Simulation summary

With r2SCAN+rVV10, we obtain for Er3AsSeS in No. 44 an energy width ΔE of the transparent range above the lowest plasmon resonance of 0.03 eV, a width of the spectral range with hyperbolic behavior of 0.00 eV, a C* (CIE L*C*h) of 42, a color coordinate L* of 47, a colour coordinate a* of 42 and a CIE b* of -2. With r2SCAN, we obtain for Hf2MgN3 in No. 164 an energy width ΔE of the transparent range above the lowest plasmon resonance of 0.00 eV, a width of the spectral range with hyperbolic behavior of 0.91 eV, a C* (CIE L*C*h) of 21, a color coordinate L* of 59, a colour coordinate a* of 16 and a CIE b* of 14.